Simulation summary

Task: estimate the DFT-PBE result for LaMn<sub>2</sub>As<sub>2</sub> (lanthanum manganese arsenide) (#139).
Answer: site magnetic moment (max.) 3.10 Bohr magnetons, μ<sub>0M</sub> 0.00 T, absolute value of the spin polarization at E<sub>F</sub> 0.0 % and E(lowest non-FM order) − E(FM) -17 meV per magnetic atom

Task: estimate the r²SCAN+U result for CrSbO3 (R3m).
Answer: site magnetic moment (max.) 2.38 Bohr magnetons, μ<sub>0M</sub> 0.00 T and E(lowest non-FM order) − E(FM) -6 meV per magnetic atom

Q: What does DFT-PBE give for GdCo2Si2 (I4/mmm)?
A: The site magnetic moment (max.) is 6.99 Bohr magnetons, the μ<sub>0M</sub> is 0.00 T, the absolute value of the spin polarization at E<sub>F</sub> is 0.0 % and the E(lowest non-FM order) − E(FM) is -17 meV per magnetic atom.

Task: estimate the DFT-PBE result for elpasolite-type Cs<sub>2</sub>KCuF<sub>6</sub>.
Answer: site magnetic moment (max.) 1.11 Bohr magnetons, μ<sub>0M</sub> 0.00 T and E(lowest non-FM order) − E(FM) -2 meV per magnetic atom